clean Ru(0001), reaction HfCp(NMe2)3 → C11H22HfN3* + H* (by C-H scission; HfCp(NMe2)3 = (cyclopentadienyl)tris(dimethylamido)hafnium) at a full inhibitor layer of pivalic acid (bound by tBuCOOH → C5H9O2* + ½ H2; 3.8 per nm²), less one molecule per cell,, 1.57 nm² cell by rev-vdW-DF2//r2SCAN+rVV10 (remark: not checked against measurements; an unconfirmed saddle; the inhibitors move aside, over an unknown barrier) -> apparent activation energy relative to the separated reactants 0.62 eV, activation barrier from the adsorbed state 1.24 eV, TS energy on the inhibited surface relative to that on the uninhibited surface, each at its best site 2.95 eV
gas-phase reaction Cu(hfac)2 + HF → CuF(hfac) + Hhfac, hfac: hexafluoroacetylacetonato by r2SCAN-D4//PBE0-D3(BJ) (remark: not checked against measurements) -> ΔH_rxn at 298 K 103.6 kJ/mol
SiI3CH3(a) → CH3(a) + SiI3(a) at the Si-terminated TaSi2(10-12) surface by optB88-vdW//rev-vdW-DF2 (remark: not checked against measurements) -> reaction energy E_rxn, non-interacting separate adsorbates -0.79 eV
gas-phase reaction HfCl3(OtBu) → HfCl3(OH) + Me2C=CH2 by transition-state theory on CCSD(T)//PBE0-D3(BJ) (remark: not checked against measurements) -> log10 k_uni (s⁻¹) in the high-pressure limit at 200 °C -10.1, log10 k_uni (s⁻¹) in the high-pressure limit at 300 °C -5.8, log10 k_uni (s⁻¹) in the high-pressure limit at 400 °C -2.8